Computed values

formula & symmetry & theory & remark & reciprocal of the direction-averaged inverse hole effective mass [m_0] \\
\hline
Ba2SrPbS4 & P2/m & DFT-HSE06 & doubtful & 0.584 \\